Computed values

crystal; symmetry; functional; transverse speed of sound in a polycrystal [km/s]; elastic Debye temperature [K]
CoNiRu2Cu3; Imm2; PET-OMat-S (machine-learned potential); 2.727; 395.0